Simulation summary

* MgV2O4 [I41/amd], Al substituting for Mg, 1 in 4: MS-B86bl (remark: not the ground state) density of states within about 0.4 eV of the Fermi energy 0.343 states/eV per atom, near-E_F spin polarization 99.83 %, total spin moment m_s of the cell 17 μB, largest local magnetic moment (spin contribution) 1.969 μB
* CaZn2Al2 [Cmme, orthorhombic], Si replacing Al (Si_Al) (5-fold site), 1 in every 12 substituted: hybrid DFT (HSE06) density of states within about 0.4 eV of the Fermi energy 0.280 states/eV per atom